Computed values

We ran binary-encounter-Bethe (BEB) theory on Hartree-Fock orbitals with an ωB97M-V threshold on gaseous As(SiH3)3 (name: tris(silyl)arsine) (remark: not checked against measurements) and found that its peak electron-impact total ionization cross section (TICS) is 17.0 Å² and its electron ionization (EI) cross-section peak energy is 58 eV.
When an O atom (bonded to 1 In, 1 Ga and 1 Zn; 3.94 Å from the defect) at interstitial H (charge -1; as a hydroxyl; nearest metals Zn at 2.3 Å, Ga at 2.3 Å, In at 2.5 Å, Ga at 2.8 Å and In at 2.8 Å) in a-InGaZnO$_{4}$ model prepared by cooling at 3 K/ps is calculated with HSE06 on r²SCAN geometries (remark: such values missed their lab check; a learned potential made the glass; it may ionize in a larger cell; metals trap two of the electrons, and in HSE06 such forms are almost never as stable as charge +1), the ¹⁷O quadrupole coupling C_Q (eQV_zz/h) is -4.37 MHz.
When the gas-phase dissociation NbEtCl4⁺ → NbEtCl3 + Cl⁺ is calculated with ωB97M-V//ωB97X-D3(BJ) (remark: not checked against measurements), the D(0 K) is 7.32 eV.
We ran transition-state theory on optB88-vdW//r²SCAN+rVV10 on HfCl4 adsorbed on a full inhibitor layer of methanesulfonic acid (bound by MeSO3H + OH* → CH3SO3* + H2O; 3.4 per nm²), less one molecule per cell, on amorphous SiO2 with 4.1 OH per nm² (1.45 nm² cell) (remark: not checked against measurements; one patch of a glass that a learned potential made; the slab has a lower form; with estimated vibrations) and found that its Arrhenius parameter E$_{a}$ of molecular desorption at 250 °C is 1.15 eV, its log10 of the rate constant for non-dissociative desorption in s⁻¹ at 150 °C is 4.1, its log10 of the rate constant for non-dissociative desorption in s⁻¹ at 250 °C is 6.8 and its log10 of the rate constant for non-dissociative desorption in s⁻¹ at 350 °C is 8.6.
We ran r²SCAN+rVV10 on adsorbed HF on amorphous HfO$_{2}$ at an OH coverage of 6.7 groups per nm² (molecularly adsorbed at 0.84 per nm²) (remark: not checked against measurements; partly dissociated, with a bond stretched by over 18%; one small patch, and a learned potential made the glass; at best metastable, as a reacted form is lower in r2SCAN+rVV10) and found that its electronic adsorption energy ΔE$_{ads}$, exothermic negative is -0.97 eV.
We ran r²SCAN+rVV10//rev-vdW-DF2 on the CH$_{3}$N(CH)CH$_{2}$* + O* → CH$_{3}$N(C)CH$_{2}$* + OH* step on the (110) surface of Mo (remark: the same calculation in rev-vdW-DF2 missed its lab check) and found that its activation energy relative to the separately adsorbed reactants is 1.22 eV.
We ran transition-state theory on rev-vdW-DF2//r²SCAN+rVV10 on the reaction Mo(C6H6)2 → C12H11Mo* + H* (by C-H scission, on the surface's metal atoms) at a full inhibitor layer of butanethiol (bound by BuSH → C4H9S* + ½ H2; 5.6 per nm²) on bare TiN(100) slab (lateral cell area 1.78 nm², under 10 Pa of gas) (remark: not checked against measurements; from a constrained structure, not a true saddle; its electronic state is in doubt; the inhibitors move aside, over an unknown barrier; the reference layer relaxed to a lower form; with estimated vibrations) and found that its log10[k(250 °C)/s⁻¹] for the adsorbed precursor state reacting is -55.1.
We ran DFT (PBEsol) on the band of the N-H stretch of NH bonded to two Si (9 modes per cell) on β-Si3N4(0001) with 6.0 Si-H and 6.0 NH per nm² (1.5 nm² cell) (remark: not checked against measurements; rough, from few k-points) and found that its per-cell infrared absorption intensity summed over x and y in the surface plane is 30 km/mol.
We ran HSE06 (partly with r²SCAN force constants) + T-matrix and Boltzmann transport on Zr on Si's site in diamond cubic Si [Fd-3m] (neutral, Zr relaxed off the site) (remark: the same calculation in r2SCAN missed its lab check; from a small supercell, whose images affect the defect strongly) and found that its defect density required to reduce the lattice thermal conductivity by 10% at 300 K is 2.2e+18 cm⁻³ and its defect density required to reduce the lattice thermal conductivity by 50% at 300 K is 4.5e+19 cm⁻³.
When an O atom (bonded to 1 In and 3 Zn; 3.25 Å from the defect) at interstitial H (charge -1; as a hydroxyl; nearest metals In at 2.3 Å, Zn at 2.4 Å, Zn at 2.5 Å, Zn at 2.5 Å and Zn at 2.6 Å) in amorphous indium zinc oxide with an atomic In:Zn ratio of 1:5 is calculated with LAK on r²SCAN geometries (remark: such values missed their lab check; a learned potential made the glass; metals trap two of the electrons, and in HSE06 such forms are almost never as stable as charge +1), the ¹⁷O quadrupole coupling C_Q (eQV_zz/h) is 2.29 MHz.
We ran DFT (PBEsol) on a kink along the alternating A/B close-packed steps between (0001) terraces of Ru [#194] (averaged over ruthenium atoms having 7 neighbors within a 3.15 Å radius and over type A and type B step edges, from high-index (-1 4 -3 25) without reconstruction, 9.4 Å between kinks, terraces of width 8.3 Å) and found that its outward displacement from the bulk position normal to the vicinal surface is -0.14 angstrom, its average change from bulk in the lengths of bonds to neighboring atoms is -2.5 % and its centroid of the occupied d-projected DOS with respect to E$_{F}$ is -2.56 eV.
When Al$_{2}$Ge$_{2}$Y [#164] (r2SCAN-relaxed structure) is calculated with PBEsol + Boltzmann transport with a constant relaxation time (remark: the same calculation in r2SCAN missed its lab check on Hall coefficients for a constant mean free path; so anisotropic that a polycrystal's value can lie far from the mean), the ordinary Hall coefficient R$_{0}$ at 295 K in a weak field parallel to a (negative for electron-like carriers) is -3.62 ×10⁻¹⁰ m³/C, the low-field ordinary Hall coeff. (295 K, B ∥ c, n-type negative) is -1.46 ×10⁻¹⁰ m³/C and the orientationally averaged weak-field ordinary Hall coefficient at 295 K is -2.90 ×10⁻¹⁰ m³/C.
When wurtzite AlN:Si with 6.25% cation-site substitution and 2.08% of cation sites vacant for charge compensation ((0001) film, -1% biaxial strain, one Al$_{44}$Si$_{3}$N$_{48}$ SQS) is calculated with DFT (PBEsol) (remark: not checked against measurements), the cell length a is 3.073 angstrom and the unit-cell dimension along the c axis is 5.005 angstrom.
We ran LAK on r²SCAN geometries on an In atom (bonded to 6 O; 3.78 Å from the defect) at an O vacancy holding one H (charge -1; as H on metal; the missing O was bonded to 1 In, 1 Ga and 2 Zn; nearest metals Ga at 1.9 Å, Zn at 2.0 Å, Zn at 2.3 Å, In at 2.9 Å and Zn at 3.5 Å) in amorphous indium gallium zinc oxide with an atomic ratio of In:Ga:Zn = 1:3:6 (remark: such values missed their lab check, which had only other elements; a learned potential made the glass; it may ionize in a larger cell; metals trap two of the electrons, and in HSE06 such forms are almost never as stable as charge +1; the sign means little, as η is near 1) and found that its ¹¹⁵In C_Q is 191 MHz.
We ran ωB97M-V//r²SCAN+rVV10 on the reaction Mo(CO)6 → Mo(CO)5* + CO at a full inhibitor layer of (dimethylamino)dimethyl(octyl)silane (bound by SiMe2(nOct)(NMe2) + H* → SiC10H23* + C2H7N; 2.7 per nm²) on amorphous Al$_{2}$O$_{3}$ film surface with an areal OH density of 7.2/nm² (lateral cell area: 1.11 nm²) (remark: not checked against measurements; from a constrained structure, not a true saddle; one patch of a glass that a learned potential made; the slab has a lower form) and found that its E$_{TS}$ relative to the separated reactants is 5.66 eV and its energy barrier with respect to the adsorbed state is 6.44 eV.
When the silicon self-interstitial in PtSi [#62] is calculated with LAK + defect scattering theory (remark: not checked against measurements; the crystal distorts easily, so it may depend on the cell; a host atom left its site as it relaxed), the isotropic average of the dilute-limit defect resistivity per at.% is 47.8 μΩ cm per at.%.